Formula, Space group, System, Functional, Remark, Result
ordered Cs0.5K0.5S, "Imm2, No. 44", -, rMS-RPBEl, -, hole effective mass (harmonic mean over directions) 3.202 m0
TiNa2Tl2Te4, "C222, No. 21", -, TM, doubtful, hole effective mass (harmonic mean over directions) 1.242 m0
Al2Ca3Se6, "R3, No. 146", -, TASK, doubtful, hole effective mass (harmonic mean over directions) 3.323 m0
Ba4H4At3Cl, "I4mm, No. 107", -, PBEsol, -, hole effective mass (harmonic mean over directions) 0.678 m0; isotropic shear modulus μ (Hill approximation) 13.52 GPa; E_Hill 34.20 GPa; highest Gamma-point phonon wavenumber of the calculated cell 910.8 cm⁻¹; enthalpy of mixing ΔH_mix from the P4/nmm end members BaHAt and BaHCl 25.14 meV/atom; Hill-averaged Poisson ratio 0.265
BaSrMg3O5, Imm2, -, r2SCAN, -, hole effective mass (harmonic mean over directions) 0.893 m0; highest Gamma-point phonon wavenumber of the calculated cell 614.8 cm⁻¹
In3TlFr2Cl6, "Amm2, No. 38", -, PBEsol, -, hole effective mass (harmonic mean over directions) 0.640 m0
Mg3HgTe2Se2, "Amm2, No. 38", -, TM, -, hole effective mass (harmonic mean over directions) 0.319 m0; enthalpy of mixing ΔH_mix from the Amm2 end members HgMg3Te4 and HgMg3Se4 14.15 meV/atom
ordered Ga0.5Al0.5N, "P3m1, No. 156", on the lattice of InAlN2, rSCAN, -, hole effective mass (harmonic mean over directions) 0.507 m0
CaCs2H2F2, "I4/mmm, No. 139", -, PBEsol, -, hole effective mass (harmonic mean over directions) 1.177 m0; isotropic shear modulus μ (Hill approximation) 14.11 GPa; E_Hill 35.69 GPa; c11 65.89 GPa; c12 16.71 GPa
CdHgZn3Te5, Imm2, -, PBEsol, -, hole effective mass (harmonic mean over directions) 0.119 m0; isotropic shear modulus μ (Hill approximation) 19.17 GPa; E_Hill 50.57 GPa; Hill-averaged Poisson ratio 0.319; aggregate compressional wave velocity V_P 3.389 km/s
Li2ReBr6, R-3, -, optB86b-vdW, not the ground state; doubtful, hole effective mass (harmonic mean over directions) 2.052 m0
Br2ICl, "C2/m, No. 12", -, LDA, -, hole effective mass (harmonic mean over directions) 1.196 m0; isotropic shear modulus μ (Hill approximation) 7.82 GPa; E_Hill 20.34 GPa; highest Gamma-point phonon wavenumber of the calculated cell 264.6 cm⁻¹; enthalpy of mixing ΔH_mix from the Cmcm end members BrCl and BrI -14.08 meV/atom; Hill-averaged Poisson ratio 0.300